DFT results

W2MoPt (#166) by r2SCAN -> density of states within about 0.2 eV of the Fermi level 0.805 states/eV per atom, mean Fermi velocity 4.465 10⁵ m/s
SrSc2InGe (I4mm) by r²SCAN+rVV10 -> density of states within about 0.2 eV of the Fermi level 0.989 states/eV per atom
RuCo3Ni (R3m) by r2SCAN -> density of states within about 0.2 eV of the Fermi level 0.963 states/eV per atom, spin polarisation near the Fermi level -28.57 %, largest spin moment on one atom 1.906 μB
Y3ScGeBiSe2 (#6), at the lattice parameters of Y3ScGeBiTe2 by LDA -> density of states within about 0.2 eV of the Fermi level 0.351 states/eV per atom
Ge2BiSbTe6 (#8) by LDA -> density of states within about 0.2 eV of the Fermi level 0.330 states/eV per atom
Pd2Ga3 (#194) by r2SCAN -> density of states within about 0.2 eV of the Fermi level 0.354 states/eV per atom
Ni4Ru3Al (#47) by PBEsol -> density of states within about 0.2 eV of the Fermi level 1.158 states/eV per atom
Y4ScP5 (I4/m) by PBEsol -> density of states within about 0.2 eV of the Fermi level 0.122 states/eV per atom
Hf2TiSe6 (#12), -0.5% uniaxial strain parallel to [010] by LDA -> density of states within about 0.2 eV of the Fermi level 0.124 states/eV per atom
L12 FePt3, +0.8% equibiaxial strain in (001) by LDA (remark: not the ground state) -> density of states within about 0.2 eV of the Fermi level 1.289 states/eV per atom, mean Fermi velocity 2.974 10⁵ m/s, spin polarisation near the Fermi level -41.46 %, largest spin moment on one atom 2.998 μB, orbital moment of the most magnetic element 0.113 μB, energy relative to the unstrained cell 1.685 meV/atom [measured: unstrained FePt3 (Cu3Au type, Pm-3m): ordered moment = 3.3 μB (for Fe, atomically ordered, neutron diffraction)]
ScTiP2 (P4/mmm) by HSE06 -> density of states within about 0.2 eV of the Fermi level 0.327 states/eV per atom, mean Fermi velocity 7.144 10⁵ m/s
RuIr (#164), -2% equibiaxial strain in (0001) by WC (remark: doubtful: the average over energy may be far from the value at the Fermi level itself, and can even change the other way) -> density of states within about 0.2 eV of the Fermi level 0.892 states/eV per atom